Calculated properties

HSE06 on r2SCAN geometries gives a Zn atom (bonded to 4 O at 1.87 to 2.10 Å) in amorphous InGaZnO4 with a low mass density of 4.75 g cm⁻³ (non-defective cell, melt-quench realization 2) (remark: such values missed their lab check; a learned potential made the glass) a C_Q(⁶⁷Zn) of 20.1 MHz.
HSE06 on r2SCAN geometries predicts that a Zn atom (bonded to 4 O at 1.92 to 2.13 Å) in amorphous In-Ga-Zn-O (In:Ga:Zn = 2:1:1) (non-defective cell, melt-quench realization 6) (remark: such values missed their lab check; a learned potential made the glass; the sign means little, as η is near 1) has a C_Q(⁶⁷Zn) of -27.5 MHz.
LAK on r2SCAN geometries gives a Zn atom (bonded to 4 O; 3.86 Å from the defect) at an O vacancy holding one H (charge +1; as H on metal; the missing O was bonded to 1 In, 1 Ga and 1 Zn; nearest metals Zn at 1.8 Å, Ga at 2.0 Å, In at 2.7 Å, Zn at 3.3 Å and Zn at 3.4 Å) in amorphous In-Ga-Zn oxide (In:Ga:Zn = 5:1:6) (remark: such values missed their lab check; a learned potential made the glass) a C_Q(⁶⁷Zn) of 29.4 MHz.
r2SCAN gives a Zn atom (bonded to 4 O; 3.54 Å from the defect) at interstitial H (charge +1; as a hydroxyl; nearest metals Zn at 2.5 Å, In at 2.6 Å, Zn at 2.6 Å, Zn at 2.6 Å and Zn at 2.6 Å) in amorphous In-Zn oxide (In:Zn = 1:3) (remark: such values missed their lab check; a learned potential made the glass) a C_Q(⁶⁷Zn) of 17.3 MHz and an asymmetry parameter η of the electric field gradient tensor of 0.70.
HSE06 on r2SCAN geometries predicts that a Zn atom (bonded to 4 O; to 5 O without the defect; 2.91 Å from the defect) at an O vacancy (charge 0; the missing O was bonded to 1 Ga and 3 Zn; nearest metals Zn at 1.4 Å, Zn at 1.6 Å, Zn at 2.0 Å, Ga at 2.5 Å and Zn at 2.9 Å) in amorphous In-Ga-Zn-O (In:Ga:Zn = 1:3:6) (remark: such values missed their lab check; a learned potential made the glass) has a C_Q(⁶⁷Zn) of 42.8 MHz.
LAK on r2SCAN geometries gives a Zn atom (bonded to 4 O; 2.88 Å from the defect) at interstitial H (charge -1; as a hydroxyl; nearest metals Zn at 2.4 Å, Zn at 2.6 Å, Zn at 2.7 Å, Zn at 2.7 Å and Zn at 2.9 Å) in non-crystalline In-Zn oxide of metal composition In:Zn = 1:1 (remark: such values missed their lab check; a learned potential made the glass; it may ionize in a larger cell; metals trap two of the electrons, and in HSE06 such forms are almost never as stable as charge +1; includes a lasting rearrangement of the glass) a C_Q(⁶⁷Zn) of -16.3 MHz.
LAK on r2SCAN geometries predicts that a Zn atom (bonded to 4 O at 1.90 to 2.10 Å) (the higher in coupling of 2 such) in amorphous In-Ga-Zn-O (In:Ga:Zn = 1:1:4) (non-defective cell, melt-quench realization 2) (remark: such values missed their lab check; a learned potential made the glass) has a C_Q(⁶⁷Zn) of 30.3 MHz.
HSE06 on r2SCAN geometries gives a Zn atom (bonded to 4 O; 3.94 Å from the defect) at an O vacancy holding one H (charge -1; as H on metal; the missing O was bonded to 1 In, 2 Ga and 1 Zn; nearest metals Ga at 1.3 Å, In at 1.7 Å, Zn at 2.7 Å, Ga at 3.1 Å and Zn at 3.3 Å) in amorphous In-Ga-Zn-O (In:Ga:Zn = 2:1:3) (remark: such values missed their lab check; a learned potential made the glass; metals trap two of the electrons, and in HSE06 such forms are almost never as stable as charge +1) a C_Q(⁶⁷Zn) of 25.0 MHz.
r2SCAN gives a Zn atom (bonded to 4 O; 2.54 Å from the defect) at interstitial H (charge -1; as a hydroxyl; nearest metals Zn at 2.5 Å, Zn at 2.5 Å, Zn at 2.6 Å, Zn at 2.6 Å and In at 2.7 Å) in non-crystalline In-Zn oxide of metal composition In:Zn = 1:2 (remark: such values missed their lab check; a learned potential made the glass; it may ionize in a larger cell; metals trap two of the electrons, and in HSE06 such forms are almost never as stable as charge +1) a C_Q(⁶⁷Zn) of -17.6 MHz and an asymmetry parameter η of the electric field gradient tensor of 0.60.
r2SCAN with semicore states predicts that a Zn atom (bonded to 5 O at 1.93 to 2.15 Å) in amorphous Ga-Zn oxide (Ga:Zn = 2:1) (defect-free, quenched sample 2) (remark: such values missed their lab check; a learned potential made the glass) has a C_Q(⁶⁷Zn) of 26.9 MHz.
r2SCAN gives a Zn atom (bonded to 4 O; 2.87 Å from the defect) at an O vacancy (charge +2; the missing O was bonded to 4 Zn; nearest metals Zn at 2.1 Å, Zn at 2.4 Å, Zn at 2.5 Å, Zn at 2.9 Å and Ga at 3.0 Å) in non-crystalline Ga-Zn oxide of metal composition Ga:Zn = 1:2 (remark: such values missed their lab check; a learned potential made the glass; includes a lasting rearrangement of the glass) a C_Q(⁶⁷Zn) of 21.0 MHz and an asymmetry parameter η of the electric field gradient tensor of 0.40.
r2SCAN predicts that a Zn atom (bonded to 4 O at 1.96 to 2.15 Å) in amorphous In-Ga-Zn-O (In:Ga:Zn = 1:1:2) (non-defective cell, melt-quench realization 2) (remark: such values missed their lab check; a learned potential made the glass) has a C_Q(⁶⁷Zn) of 18.8 MHz and an asymmetry parameter η of the electric field gradient tensor of 0.69.
HSE06 on r2SCAN geometries gives a Zn atom (bonded to 4 O at 1.89 to 2.16 Å) in amorphous In-Ga-Zn oxide (In:Ga:Zn = 2:2:1) (defect-free, quenched sample 6) (remark: such values missed their lab check; a learned potential made the glass) a C_Q(⁶⁷Zn) of 29.8 MHz.
LAK on r2SCAN geometries predicts that a Zn atom (bonded to 4 O; 3.40 Å from the defect) at an O vacancy holding one H (charge +1; as H on metal; the missing O was bonded to 1 Ga and 3 Zn; nearest metals Zn at 1.5 Å, Zn at 2.1 Å, Zn at 2.1 Å, Ga at 2.4 Å and Zn at 3.4 Å) in non-crystalline Ga-Zn oxide of metal composition Ga:Zn = 1:5 (remark: such values missed their lab check; a learned potential made the glass) has a C_Q(⁶⁷Zn) of 25.6 MHz.
HSE06 on r2SCAN geometries predicts that a Zn atom (bonded to 4 O at 1.92 to 2.18 Å) in amorphous In-Ga-Zn oxide (In:Ga:Zn = 1:3:2) (defect-free, quenched sample 4) (remark: such values missed their lab check; a learned potential made the glass) has a C_Q(⁶⁷Zn) of 35.0 MHz.
HSE06 on r2SCAN geometries predicts that a Zn atom (bonded to 4 O; to 5 O without the defect; 2.42 Å from the defect) at an O vacancy holding two H (charge 0; as two H on metals; the missing O was bonded to 1 In, 2 Ga and 1 Zn; nearest metals Ga at 1.8 Å, Ga at 2.1 Å, In at 2.1 Å, Zn at 2.6 Å and Zn at 3.6 Å) in amorphous In-Ga-Zn-O (In:Ga:Zn = 1:2:1) (remark: such values missed their lab check; a learned potential made the glass) has a C_Q(⁶⁷Zn) of 25.4 MHz.